[HSE06] tetragonal rutile tin dioxide: calculated bandgap energy = 2.79 eV [experimental value: band gap = 3.6 eV (n-type)]
[MS-PBEl] SrAg2Zn2 (I4/mmm, #139) (remark: doubtful: it includes the strain energy of another functional's geometry): heat of formation = -0.21 eV per atom
[BEEF-vdW] Al5As3Sb2 (Imm2), on the lattice of Ga5As3Sb2: calculated minimum direct energy gap = 0.910 eV
[PBEsol] ZrNbWN3 (P-3m1) (remark: without LO-TO splitting): highest Γ-point phonon frequency = 661 cm^-1
[r2SCAN] ordered MgZn0.5Cd0.5PtO4 (Imm2, #44), under uniaxial strain of +1% in the [010] direction, other dimensions fixed: ⟨d_NN⟩ = 2.017 Å, shortest Mg nearest-neighbour distance = 2.032 Å, first-shell Mg bond distance (max.) = 2.146 Å
[r2SCAN+D3(BJ)] B2 rhodium aluminide, +2% [110] uniaxial strain: atomic volume = 13.1 Å³/atom
[PET-MAD-S 1.6 (machine-learned potential)] Y3Sc3PtSi2 (P-62m, #189): compression modulus = 78 GPa
[LDA] NiCo4 (I4/m, #87): magnetic moment = 1.39 μB per atom